Formula & Space group & Case & Theory & Remark & Result \\
\hline
the gas-phase dissociative electron attachment e⁻ + Nb(NtBu)Br3 → Nb(NtBu)Br2 + Br⁻ & - & - & B2GP-PLYP-D3(BJ)//ωB97X-D3(BJ) & not checked against measurements & thermochemical threshold energy at 0 K 0.89 eV \\
O vacancy near the interface of La-doped HfO2/SiO2 on Si(001) & - & 0.2 Å into the amorphous HfO2 from interface 2, the first interface of SiO2 with HfO2 & r2SCAN & one site in one model; a metastable level in HSE06; the same calculation in HSE06 missed its lab check & transition level above valence band of Si (+1/0) 0.45 eV \\
4H-SiC slab with SiO$_{2}$-covered polar surfaces & - & Si atom (bonded to 1 H at 1.48 Å and 3 C at 1.84 to 1.88 Å; bonded to the added H; 0.9 Å into the 4H-SiC from the interface at the Si face (0001) of 4H-SiC) at interstitial H (charge +1; 0.6 Å into the amorphous SiO2 from the interface at the Si face (0001) of 4H-SiC) in a stack & HSE06 ΔSCF & atoms' shifts narrowly missed their lab check; one small model of the interface; the frozen core made Si's shifts 12% too large in test molecules & core-level Si 2p binding-energy shift (relative to the same atom without the defect) 0.46 eV \\
Si2N2O & Cmc21 & Zn on Si's site, net spin 1 μB at charge -1 and 0 μB at charge -2 & r2SCAN & from an extrapolated curve; such barriers missed their lab check, and real ones can be far lower & classical capture barrier from the configuration-coordinate curves (hole capture at charge -2) 0.57 eV \\